Computed values

compound; symmetry; case; method; N(E) within ~0.2 eV of E_F [states/eV per atom]; mean Fermi speed [10⁵ m/s]; strain energy [meV per atom]; uniaxial stress (tension positive) [GPa]
1T-niobium ditelluride; P-3m1, No. 164; -0.8% uniaxial strain along [11-20]; optB88-vdW; 0.703; 4.042; 0.474; -0.679